Computed values

At the PBEsol level, a 2D slab of InScSe₂Te (remark: doubtful) shows a valence band maximum below the vacuum level of 5.0 eV.